Computed values

crystal  symmetry  case  method  volume per atom [Å³ per atom]
SnS2  Pnnm  -  MS1  27.0
TiZn2Si  P4/mmm, no. 123  -1% equibiaxial strain in (001)  SOGGA  13.5